We ran r2SCAN+rVV10 on the reaction C6H6O3P* + H* → PhPO3H2 at a full inhibitor layer of phenylphosphonic acid (bound by PhPO3H2 + OH* → PC6H6O3* + H2O; 3.4 per nm²) on non-crystalline SiO2 with 4.1 surface OH groups per square nanometer (in-plane cell area 1.45 nm²) (remark: one patch of a glass that a learned potential made; the saddle may be that of another motion; the slab has a lower form) and found that its Bader charge on the reacting Si atom in the transition state is 3.31 e and its Bader charge on the reacting H atom in the transition state is 0.62 e.